We ran DFT (LDA) on Ru at the Σ17 (410)[001] symmetric tilt grain boundary in fcc Cu (substituting for Cu, 3.79 solute atoms per nm²) (remark: the functionals differ on the solute's moment) and found that its moment on the Ru solute atom is 0.00 μB.